According to HSE06+D3(BJ), S-site P (site 1 of 3) in ordered CdS0.5Se0.5 (No. 1) (1 in 6) (remark: doubtful) has a net spin moment of the cell of 0.000 μB and a largest spin moment on one atom of 0.000 μB. At the GGA-PBEsol level, the (001) ordered PtGe0.5Si0.5 surface (No. 14) (3.7 Å film) shows a mean distance to the nearest neighbour of 2.445 Å, a distance between the film's outermost nuclei of 2.984 Å and a shortest distance between two atoms of 2.413 Å. At the GGA-PBEsol level, a neutral Cu vacancy defect (next to 5 Al and 7 Cu) in Cu3Al (No. 11) (32-atom cell) shows a density of states within about 0.4 eV of the Fermi level of 0.293 states/eV per atom. According to GGA-PBEsol, the (001) gallium dichloride surface (No. 52) (14.2 Å film) has an electron affinity of 3.44 eV.